Simulation summary

Formula, Space group, System, Theory, Remark, Mean atomic volume [Å3/atom]
Fe3Mn, P4/mmm, (110) plane strained biaxially by +2%, SevenNet-l3i5 (machine-learned potential), doubtful: it relaxed to a cell whose proportions differ from the given one's by over 8%, 11
CrBaSb2, I4/mmm, -, DFT (PBEsol), -, 29
Zn3O2S, Imm2, at p = 3 GPa, DFT-LDA, -, 13
Ga5P2As2Sb, I-4m2, -, GFN1-xTB (tight binding), -, 24